First-principles data

Calculations on Ni on the Ge site (site 2 of 2) in CrSi2-type TaGe$_2$ (16.7% Ni-doped) with r2SCAN+SOC yield an average DOS within approximately ±0.4 eV of the Fermi level of 0.556 states/eV per atom.